## monoclinic In₂CaBa₂As₄ (C2/m, #12), mobile holes (h⁺)
HSE06 + spin-orbit coupling results
highest power factor over relaxation time (300 K): 15 ×10¹⁰ W/(m K² s)
highest power factor over relaxation time (600 K): 30 ×10¹⁰ W/(m K² s)
highest power factor over relaxation time (900 K): 44 ×10¹⁰ W/(m K² s)